First-principles data

Crystal & Space group & Case & Functional & Calculated band gap Eg [eV] & observed \\
\hline
SnC & P63mc & +3% uniaxial strain along [1-100] & GGA-PBE & 0.51 & - \\
KCsHCl & P4mm & under uniaxial strain of +2.4% in the [001] direction & HSE06@PBE & 3.95 & - \\
SnZrO₄ & P4̄m2 & - & GLLB-SC & 3.70 & - \\
ZrAg₂BaTe₄ & Cmm2 & uniaxially strained by +1% along [010], zero transverse strain & GGA-PBE & 1.33 & - \\
RbNaGeAs2 & Ima2 & - & HSE06@PBE & 1.32 & - \\
Hf₂ZrO₆ & C222 & - & GGA-PBEsol & 4.59 & - \\
cubic SnSrO₃ & Pm3̄m & - & DFT-LDA & 1.67 & SnSrO3 (orthorhombic perovskite, Pnma): band gap 4.27 eV (indirect) \\
HfAl₂SrO₆ & R32 & - & GGA-PBEsol & 3.82 & - \\
ScLiO₂ & P3m1 & lattice parameters set to LiAlO₂ values & GW (G0W0@PBE) & 5.31 & - \\
rutile SnO₂ & - & at 4 GPa & PBE0@PBE & 3.67 & SnO2 (rutile, P42/mnm) at ambient pressure: band gap 3.59 eV (direct forbidden) \\
CdRbF₃ & Pm3̄m & lattice parameters set to CsCdF₃ values & GW (G0W0@PBE) & 5.86 & - \\
WMoAl10 & P312 & +1.5% uniaxial strain along [1-100] & DFT-LDA & 0.00 & - \\